DFT-r2SCAN gives interstitial C in Ta4N5 (I4/m, #87) (ground-state configuration, C in 1-fold N coordination, matrix N forced out of lattice positions) a C vibrational energy ħω (lowest of three modes, frozen host lattice) of 93 meV, a ħω_2 of C in the frozen host (ω1 ≤ ω2 ≤ ω3) of 93 meV and a highest C vibrational frequency ħω in the rigid-lattice approximation of 93 meV. DFT-r2SCAN predicts that interstitial C in PtAl2 (platinum dialuminide) (Fm-3m, #225) (another low-lying site, C displaces Pt and occupies its site, adjacent to 6 Al (host Pt off the lattice sites), 0.60 Å from the nearest ideal Pt site) has a C vibrational energy ħω (lowest of three modes, frozen host lattice) of 39 meV, a ħω_2 of C in the frozen host (ω1 ≤ ω2 ≤ ω3) of 48 meV and a highest C vibrational frequency ħω in the rigid-lattice approximation of 54 meV. DFT-r2SCAN gives C migration by the interstitial mechanism in W (Pm-3n) (at the highest saddle for diffusion in three dimensions, C next to 5 W) a lower vibrational energy ħω of C perpendicular to the migration path (host atoms fixed) of 61 meV and an energy ħω of the higher of the two C modes transverse to the diffusion path (frozen lattice) of 111 meV.